Simulation summary

## amorphous SiO2 surface bearing 4.1 OH groups per nm², dicarbonyl(cyclopentadienyl)(ethyl)ruthenium adsorbed on a full inhibitor layer of acetic acid (bound by AcOH + OH* → C2H3O2* + H2O; 3.4 per nm²), cell footprint 1.45 nm²
r²SCAN+rVV10 results
remark: one patch of a glass that a learned potential made; the slab has a lower form
shortest distance from the molecule's H to an inhibitor's O: 2.45 Å
Ru height of the precursor above the pristine layer's top heavy atom: 0.8 Å
Bader net charge of the adsorbate: 0.00 e

## amorphous HfO2 surface bearing 6.7 OH groups per nm², reaction C5H9O2* + H2O → tBuCOOH + OH* at a full inhibitor layer of pivalic acid (bound by tBuCOOH + OH* → C5H9O2* + H2O; 3.3 per nm²), 1.19 nm² surface unit cell, gas-phase pressure of 10 Pa
transition-state theory on optB88-vdW//r²SCAN+rVV10 results
remark: r2SCAN+rVV10 missed its lab check on layers' densities and losses; a higher saddle may lie on the way; includes a rearrangement of the surface; one patch of a glass that a learned potential made
log10 of the net rate per site in s⁻¹ at 150 °C, for this reaction in the absence of competing ones: -4.4
log10 of the net rate per site in s⁻¹ at 250 °C, for this reaction in the absence of competing ones: -2.3
log10 of the net rate per site in s⁻¹ at 350 °C, for this reaction in the absence of competing ones: -1.2
log10 of the net rate per site in s⁻¹ at 450 °C, for this reaction in the absence of competing ones: -0.8

## clean TiN(100) surface, reaction Ru(tmm)(CO)3 → Ru(tmm)(CO)2* + CO* (Ru(tmm)(CO)3 = tricarbonyl(trimethylenemethane)ruthenium) at a full inhibitor layer of 1,3-dimethylimidazol-2-ylidene (bound by IMe → C5H7N2* + ½ H2; 3.4 per nm²), less one molecule per cell,, cell footprint 1.78 nm²
r²SCAN+rVV10 results
remark: not checked against measurements; a higher saddle may lie on the way; an unconfirmed saddle; its electronic state is in doubt
saddle-point energy relative to the isolated reactants: 0.65 eV
reaction barrier from the adsorbed state: 1.48 eV
ΔE_TS, inhibited minus uninhibited surface, each at its best site: 1.42 eV

## pristine Ru(0001), reaction SiH2(NEt2)2 → SiH(NEt2)2* + H* (SiH2(NEt2)2 = bis(diethylamino)silane) at a full inhibitor layer of butanethiol (bound by BuSH → C4H9S* + ½ H2; 5.7 per nm²), less one molecule per cell,, 1.57 nm² surface unit cell, gas-phase pressure of 10 Pa
transition-state theory on optB88-vdW//r²SCAN+rVV10 results
remark: not checked against measurements; an unconfirmed saddle; with estimated vibrations
E_a(from adsorbed state, 250 °C) in the Arrhenius rate law: 1.54 eV
log10 of the rate constant from the adsorbed state in s⁻¹ at 250 °C: -3.4
log10 of the back-reaction rate constant in s⁻¹ at 250 °C: 10.8
log10 of the reactive uptake coefficient at 250 °C: -14.7